Simulation summary

CuLi₂Ge (F4̄3m, #216), in the Li₂AuGe lattice by LAK → density of states within about 0.2 eV of the Fermi level 0.285 states/eV per atom, mean Fermi velocity 8.908 10⁵ m/s
GeBiInS4 (I-4m2) by PBE → density of states within about 0.2 eV of the Fermi level 0.118 states/eV per atom
Si₅C₃Ge₂ (R3m, #160) by LDA → density of states within about 0.2 eV of the Fermi level 0.231 states/eV per atom
CrTe₂, 2D sheet, -1.6% uniaxial strain along the shortest lattice vector by PBEsol → density of states within about 0.2 eV of the Fermi level 0.623 states/eV per atom, spin polarisation near the Fermi level 69.93 %, largest spin moment on one atom 2.463 μB, energy relative to the unstrained cell 0.966 meV/atom, uniaxial stress, positive in tension -0.453 N/m
Ge (Ia-3) by PW91 → density of states within about 0.2 eV of the Fermi level 0.198 states/eV per atom
Ru5Pt3 (P-6m2), +2% biaxial strain in the (0001) plane by r2SCAN → density of states within about 0.2 eV of the Fermi level 1.133 states/eV per atom, mean in-plane stress, positive in tension 9.817 GPa
SnAuAg₂ (Pmm2, #25) by PBE → density of states within about 0.2 eV of the Fermi level 0.258 states/eV per atom
PdGe (P6₃mc, #186), in the PbGe lattice by rev-vdW-DF2 → density of states within about 0.2 eV of the Fermi level 0.585 states/eV per atom
Zr2AgC (P63/mmc) by LDA → density of states within about 0.2 eV of the Fermi level 0.810 states/eV per atom
Ru₃Mn (Pmmm, #47) by WC → density of states within about 0.2 eV of the Fermi level 1.108 states/eV per atom, mean Fermi velocity 3.872 10⁵ m/s, spin polarisation near the Fermi level 5.50 %, largest spin moment on one atom 2.141 μB
In₂Te₂S, 2D sheet by LDA (VWN)+SOC → density of states within about 0.2 eV of the Fermi level 0.341 states/eV per atom
NbCo2 (Fd-3m) by LAK → density of states within about 0.2 eV of the Fermi level 1.376 states/eV per atom